[DFT-r2SCAN] monoclinic hafnia (P2_1/c), bromine atom occupying an oxygen lattice site, O site (3 × Hf, 2.04–2.14 Å), q = +3 (remark: such values missed their lab check): initial-state ΔBE(O 1s) vs. defect-free crystal (single atom at r = 3.0 Å from defect center) = 0.59 eV, initial-state ΔBE(O 1s) vs. defect-free crystal (single atom at r = 3.2 Å from defect center) = 0.46 eV, initial-state O 1s ΔBE referenced to the defect-free host (1 atom, distance to defect center 3.4 Å, algebraic minimum over 2 nonequivalent sites at that distance) = 0.50 eV, initial-state ΔE_B(O 1s) w.r.t. perfect crystal (one atom at r = 3.4 Å from defect center, higher-valued of 2 site types at this r) = 0.60 eV, initial-state ΔBE(O 1s) vs. defect-free crystal (single atom at r = 4.2 Å from defect center) = 1.01 eV, initial-state ΔBE(O 1s) vs. defect-free crystal (single atom at r = 4.3 Å from defect center) = 0.97 eV
[DFT-r2SCAN] cubic tantalum monocarbide (Fm-3m), vacancy-mediated migration of manganese, substitutional on the C site, paired with V_C: Bader charge of Mn in the lowest-energy configuration = -1.21 e, magnetic moment of the manganese atom in the minimum-energy configuration = 0.0 μB, relaxation volume Ω_rel of the lowest-energy state = 7.3 Å^3, shortest Mn-Ta distance in the lowest-energy state = 2.29 Å